Simulation summary

compound, symmetry, case, functional, remark, result
orthorhombic Hf2ZrFe4Ge4, Immm, -, MACE-MPA-0 (machine-learned potential), -, shear modulus (Hill average) 68.96 GPa; Young's modulus (Hill average) 180.8 GPa; Poisson's ratio (Hill average) 0.311; longitudinal speed of sound in a polycrystal 5.109 km/s; transverse speed of sound in a polycrystal 2.677 km/s; elastic Debye temperature 360.7 K
trigonal CsCdCoH6, P312, at 6 GPa, AM05, doubtful, hole mass (harmonic mean over directions) 7.372 m_e
triclinic NiPtAl12, P-1, -, PET-OMat-S (machine-learned potential), -, bulk modulus 94 GPa
trigonal TiMoS2Se2, P3m1, +1.5% uniaxial strain along [11-20], HSE06+D3(BJ), -, "density of states within about 0.2 eV of the Fermi level 0.127 states/eV per atom; energy relative to the unstrained cell 2.177 meV/atom; uniaxial stress, positive in tension 2.501 GPa"
MnCo2Pb, Fm-3m, +0.75% uniaxial strain along [001], SevenNet-0 (machine-learned potential), -, volume 14.3 Å³/atom
orthorhombic BeHg2SSe2, Cmc21, -, GGA-PBEsol, -, calculated band gap 0.36 eV
LaEuMn2O6, P4/mmm, -, GGA-PBEsol, -, lattice constant a 3.816 Å; lattice constant c 7.635 Å; density 7.420 g/cm³; mean distance to the nearest neighbour 2.061 Å
monoclinic Cr4Mo3, C2/m, +1.5% biaxial strain in the (001) plane, GGA-PBEsol, -, "density of states within about 0.2 eV of the Fermi level 0.772 states/eV per atom; energy relative to the unstrained cell 7.943 meV/atom; mean in-plane stress, positive in tension 6.764 GPa"
orthorhombic SrZn2O3, Immm, -, GGA-PBEsol, -, static permittivity 25.9
monoclinic Ca4H6BrCl, C2/m, "+3% uniaxial strain along [010], other dimensions held", r²SCAN, doubtful, mean electron mass 0.62 m_e
triclinic PtSnSe3, P1, Cm order, rev-vdW-DF2, doubtful: two programs disagree under rev-vdW-DF2, energy relative to the C2/m order 20.68 meV/atom
tetragonal Rb2AgAuH6, I4/mmm, -, PET-MAD-S 1.6 (machine-learned potential), -, lowest optical phonon at the zone centre (negative if imaginary) 61.65 cm⁻¹
Ti5MoRu4, P4/mmm, +1.5% shear strain between [001] and [110], HSE06, -, calculated band gap 0.00 eV
LiMg2AlSe4, I-4, -, HSE06, -, volume 24.7 Å³/atom
C2H8ClN, C2/m, -, r²SCAN+D4, -, hole mass (harmonic mean over directions) 2.075 m_e
monoclinic Cu3AsCl3, Pm, -, GGA-PBEsol, -, lowest optical phonon at the zone centre (negative if imaginary) 45.04 cm⁻¹
tetragonal FeAlSn, I4mm, -, LDA, -, orbital moment of the most magnetic element 0.049 μB
In3Ag2Co2Sb3, P3m1, -1.2% uniaxial strain along [1-100], PET-OMat-S (machine-learned potential), -, "energy relative to the unstrained cell 0.632 meV/atom; uniaxial stress, positive in tension -0.716 GPa"
monoclinic Mg2CdGeS4, Cm, +2% biaxial strain in the (001) plane, LDA, -, calculated band gap 0.00 eV
Ti2Ag3Al3, Pmmm, -, r²SCAN, -, volume 16.4 Å³/atom
tetragonal ZrSeS, P-4m2, -0.5% uniaxial strain along [100], GGA-PBEsol, -, volume 23.8 Å³/atom
tetragonal Fe6GaIn, P4/mmm, -, r²SCAN+SOC, -, net moment 1.89 μB/atom
cubic RbFeCl3, Pm-3m, -, MACE-MPA-0 (machine-learned potential), -, shear modulus (Hill average) 18.23 GPa; Young's modulus (Hill average) 47.68 GPa; Poisson's ratio (Hill average) 0.308; longitudinal speed of sound in a polycrystal 4.477 km/s; transverse speed of sound in a polycrystal 2.358 km/s; elastic Debye temperature 268.1 K
rhombohedral Ga5N3PAs, R3m, -, LAK, doubtful: it includes the strain energy of another functional's geometry, energy of formation -0.30 eV/atom